Computed values

| Crystal | Space group | Functional | Calculated density [g/cm3] | Electronic density of states at the Fermi level N(E<sub>F</sub>) [per eV per atom] |
|---|---|---|---|---|
| NaNi<sub>2</sub>As<sub>2</sub> | No. 139 | BEEF-vdW | 5.63 | 0.60 |